First-principles data

We ran GGA-PBEsol on wolframite-type NiMoO4 (uniaxially strained by +2.4% along [100]) (remark: not the ground state) and found that its magnetic moment is 0.3 μB per atom.